Q: What does r²SCAN+rVV10 give for W(CO)6 adsorbed on a free monolayer of MoS2, with one top S in 16 missing (coverage 0.72 per nm², intact) (remark: at best metastable, as a reacted form is lower in r2SCAN+rVV10)?
A: The net atoms-in-molecules (Bader) charge on the adsorbate is -0.03 e and the vacuum energy level shift on adsorption is -0.04 eV.

Task: estimate the r²SCAN with a full core hole result for an O atom (neighbours Ga at 1.82 Å (which has 4 O), In at 2.06 Å (5 O), In at 2.12 Å (6 O)) in amorphous ternary oxide containing indium and gallium in a mole ratio of 1 to 2 (no defects, quench #6, broadening = 1 eV, energy calibrated to expt. ZnO peak) (remark: not checked against measurements; a learned potential made the glass).
Answer: maximum cross-section σ_max of the 1st of 2 O K-edge absorption peaks 0.95 Mb and σ_peak (O K-edge, 2nd of 2 peaks) 0.88 Mb